DFT results

Task: estimate the r²SCAN+rVV10 result for Ca3SbP in Pmmn, #59 (at 300 K).
Answer: frequency at which the normalised accumulated lattice thermal conductivity for 100 nm crystallites reaches 50% 88 cm^-1 and frequency at which the normalised accumulated lattice thermal conductivity for 100 nm crystallites reaches 90% 214 cm^-1

Task: estimate the r²SCAN result for KPrS2O8 in P-1, #2 (at 600 K).
Answer: frequency at which the normalised accumulated lattice thermal conductivity for 100 nm crystallites reaches 50% 53 cm^-1 and frequency at which the normalised accumulated lattice thermal conductivity for 100 nm crystallites reaches 90% 247 cm^-1

Q: What does r²SCAN give for clinosafflorite (CoAs2) (at 300 K)?
A: The frequency at which the normalised accumulated lattice thermal conductivity for 100 nm crystallites reaches 50% is 120 cm^-1 and the frequency at which the normalised accumulated lattice thermal conductivity for 100 nm crystallites reaches 90% is 219 cm^-1.

Q: What does r²SCAN give for RhAuS2 in R-3m, #166 (at 300 K)?
A: The frequency at which the normalised accumulated lattice thermal conductivity for 100 nm crystallites reaches 50% is 106 cm^-1 and the frequency at which the normalised accumulated lattice thermal conductivity for 100 nm crystallites reaches 90% is 197 cm^-1.

Q: What does r²SCAN+rVV10 give for ScPSe2S2 in P-1, #2 (at 600 K)?
A: The frequency at which the normalised accumulated lattice thermal conductivity for 100 nm crystallites reaches 50% is 38 cm^-1 and the frequency at which the normalised accumulated lattice thermal conductivity for 100 nm crystallites reaches 90% is 136 cm^-1.

Task: estimate the r²SCAN result for Au4Tl2S3 in Pmmn, #59 (at 300 K).
Answer: frequency at which the normalised accumulated lattice thermal conductivity for 100 nm crystallites reaches 50% 27 cm^-1 and frequency at which the normalised accumulated lattice thermal conductivity for 100 nm crystallites reaches 90% 153 cm^-1

Task: estimate the r²SCAN result for MgSiAsP in Cc, #9 (at 600 K).
Answer: frequency at which the normalised accumulated lattice thermal conductivity for 100 nm crystallites reaches 50% 74 cm^-1 and frequency at which the normalised accumulated lattice thermal conductivity for 100 nm crystallites reaches 90% 171 cm^-1

Task: estimate the r²SCAN result for Be2GeSiAs4 in I-4 (at 600 K).
Answer: frequency at which the normalised accumulated lattice thermal conductivity for 100 nm crystallites reaches 50% 90 cm^-1 and frequency at which the normalised accumulated lattice thermal conductivity for 100 nm crystallites reaches 90% 159 cm^-1

Q: What does r²SCAN give for YZnAsO in P4/nmm (at 300 K)?
A: The frequency at which the normalised accumulated lattice thermal conductivity for 100 nm crystallites reaches 50% is 88 cm^-1 and the frequency at which the normalised accumulated lattice thermal conductivity for 100 nm crystallites reaches 90% is 419 cm^-1.

Task: estimate the r²SCAN result for GaSrSbO in P63mc, #186 (at 300 K).
Answer: frequency at which the normalised accumulated lattice thermal conductivity for 100 nm crystallites reaches 50% 65 cm^-1 and frequency at which the normalised accumulated lattice thermal conductivity for 100 nm crystallites reaches 90% 120 cm^-1

Task: estimate the r²SCAN result for ZnAl2SeS3 in P1 (at 300 K).
Answer: frequency at which the normalised accumulated lattice thermal conductivity for 100 nm crystallites reaches 50% 63 cm^-1 and frequency at which the normalised accumulated lattice thermal conductivity for 100 nm crystallites reaches 90% 125 cm^-1

Q: What does r²SCAN give for pseudo-hollandite Cr5RbSe8 (at 600 K)?
A: The frequency at which the normalised accumulated lattice thermal conductivity for 100 nm crystallites reaches 50% is 75 cm^-1 and the frequency at which the normalised accumulated lattice thermal conductivity for 100 nm crystallites reaches 90% is 154 cm^-1.

Q: What does r²SCAN+rVV10 give for HfZr2Se6 in P-3m1 (at 300 K)?
A: The frequency at which the normalised accumulated lattice thermal conductivity for 100 nm crystallites reaches 50% is 66 cm^-1 and the frequency at which the normalised accumulated lattice thermal conductivity for 100 nm crystallites reaches 90% is 135 cm^-1.

Q: What does r²SCAN give for Al2SrGe2O8 in P-3, #147 (at 300 K)?
A: The frequency at which the normalised accumulated lattice thermal conductivity for 100 nm crystallites reaches 50% is 78 cm^-1 and the frequency at which the normalised accumulated lattice thermal conductivity for 100 nm crystallites reaches 90% is 252 cm^-1.

Q: What does r²SCAN give for WGdO4Br in P-1, #2 (at 300 K)?
A: The frequency at which the normalised accumulated lattice thermal conductivity for 100 nm crystallites reaches 50% is 49 cm^-1 and the frequency at which the normalised accumulated lattice thermal conductivity for 100 nm crystallites reaches 90% is 294 cm^-1.

Task: estimate the r²SCAN result for Na2S2O7 in P-1 (at 300 K).
Answer: frequency at which the normalised accumulated lattice thermal conductivity for 100 nm crystallites reaches 50% 64 cm^-1 and frequency at which the normalised accumulated lattice thermal conductivity for 100 nm crystallites reaches 90% 577 cm^-1